{"compound": "monoclinic HfO2", "space_group": "P21/c", "system": "Se on O's site, charge -1, spin 1/2, on the O site with 3 Hf at a mean 2.08 Å, about C1 symmetry, nucleus: Hf with 6 O at 2.13 to 2.25 Å and 1 Se at 2.47 Å, with the most spin", "method": "DD-PBE0 on HSE06 geometries", "site spin magnetisation (Voronoi-cell integration) [electrons]": 0.335}
{"compound": "4H-SiC", "system": "beryllium substituting for silicon adjacent to sulfur substituting for carbon, 4H polytype, charge +1, spin 1/2, on the hexagonal site of Si and the quasi-cubic site of C, about C1 symmetry, nucleus: Si with 4 C at 1.87 to 1.89 Å, 1.87 Å from the atom with the most spin, the higher in isotropic coupling's size of 2 such", "method": "hybrid DFT (HSE06)", "site spin magnetisation (Voronoi-cell integration) [electrons]": 0.003, "s-orbital spin population in the atom's PAW sphere [electrons]": -0.003, "p-projected spin magnetization within the atom's PAW sphere [electrons]": -0.005, "d-orbital spin population in the atom's PAW sphere [electrons]": 0.009}